First-principles data

* NaBaNbBiO6 [F-43m, #216], at 12 GPa: r²SCAN volume 13.7 Å^3/atom